1. reaction AlH(CH3)2* → AlH(CH3)* + CH3* on Al/Ni-terminated NiAl(110) precovered with 2.4 acac per nm², 1.64 nm² cell, acac: acetylacetonate: r2SCAN+rVV10//rev-vdW-DF2 (remark: the same calculation in rev-vdW-DF2 missed its lab check on clean surfaces' barriers; an adsorbed state may be short-lived) activation energy from the adsorbed reactant 0.31 eV
2. surface reaction Ru(acac)3(ads) → Ru(acac)2(ads) + acac(ads) on Ru(0001) at an initial Si coverage of 12.6 nm⁻², 1.59 nm² cell, acac: acetylacetonate: optB88-vdW//rev-vdW-DF2 (remark: the same calculation in rev-vdW-DF2 missed its lab check on clean surfaces' barriers; the surface itself rearranges; an adsorbed state may be short-lived; the layer has a lower arrangement that the search missed; the search may have missed a lower arrangement of the layer; the path may rise further; only an estimate, as no saddle converged) activation energy from the adsorbed reactant 0.56 eV